Calculations on the a-HfO$_2$/In$_3$Hf interface with DFT-r2SCAN (remark: a learned potential made the glass; this method failed a lab check: effective work function on HfO₂) yield an eWF of 3.88 eV.